Computed values

A substitutional vanadium impurity at the C site in 3C-silicon carbide (charge +1, 2 unpaired electrons, V relaxed off the site, like an interstitial beside a vacancy, no free-carrier scattering) was studied in HSE06 (partly with r2SCAN force constants) + T-matrix and Boltzmann transport (remark: the same calculation in r2SCAN missed its lab check on dopants that give free carriers; the defect's scattering is probably a little low; leaves out scattering by the defect's spin or reorientation; may not be converged in the phonon mesh), where its phononic thermal conductivity at 300 K with 1 × 10¹⁷ defects per cubic centimeter equals 537 W/m·K, its κ_ph (T = 300 K, n_def = 1 × 10¹⁸ cm⁻³) equals 504 W/m·K, its phonon thermal conductivity at 300 K and a defect density of 1 × 10¹⁹ cm⁻³ equals 360 W/m·K and its 300 K lattice thermal conductivity at a defect density of 1E20 cm-3 equals 158 W/m·K.